Simulation summary

Compound  Space group  Functional  Result
NiCu2Ag2  #8  WC  heat of formation 0.2 eV atom⁻¹
PtTe  #166  vdW-DF3-opt1  density of states within about 0.2 eV of the Fermi energy 0.470 states/eV per atom; average Fermi velocity 7.901 10⁵ m/s
YScNb2Ge2  #99  BEEF-vdW  density of states within about 0.2 eV of the Fermi energy 1.068 states/eV per atom
BiP5  Cm  rev-vdW-DF2  V/N 21 Å3/atom